First-principles data

At the r²SCAN ΔSCF on r²SCAN+rVV10 geometries level, a surface Hf atom (bonded to 5 O, and to 2 Cl of the adsorbate; 0.8 Å below the adsorbate-free surface's top heavy atom) beside intact adsorbed Si2Cl6 on HfO2(001) (monoclinic, clean surface) (adsorbed at an areal density of 0.95/nm²) (remark: its lab check passed, but had no case like this; the surface is metastable, as it has a lower form; its calibration, in a metal, may not carry over; at best metastable, as a reacted form is lower; less sure for a transition metal in a compound) shows a Hf 4f7/2 binding energy (referenced to the vacuum level of the adsorbate-free surface, calibrated to one measured line) of 22.26 eV.